{"formula": "CoMn", "sg": "P-6m2, #187", "case": "(11-20) face, thickness t = 6.1 Å", "xc": "PBEsol", "remark": "doubtful", "net magnetic moment μ [μB per atom]": 0.83}
{"formula": "1T-vanadium ditelluride", "xc": "PBE+D3(BJ)", "net magnetic moment μ [μB per atom]": 0.25}